Calculated properties

Q: What does RPBE//r2SCAN+rVV10 give for the reaction SiH3CH3(g) → SiH2CH3* + H* (dissociative adsorption; SiH2CH3 goes to the C atom and H to the Si atom) at an atom of a step's edge and a top atom bonded to it (bare C and bare Si) on otherwise H-covered 4H-SiC(0001) with bilayer steps (2.62 nm² cell) (remark: not checked against measurements)?
A: The adsorption energy before reaction (negative if bound) is -0.05 eV and the reaction energy (from the separated reactants to the product) is -1.65 eV.

Q: What does ωB97M-V//ωB97X-D3(BJ) give for the gas-phase dissociative electron attachment e⁻ + Hf(NMe2)2(OH)2 → Hf(NMe2)(OH)2 + NMe2⁻ (remark: not checked against measurements)?
A: The thermochemical threshold energy at 0 K is 3.52 eV.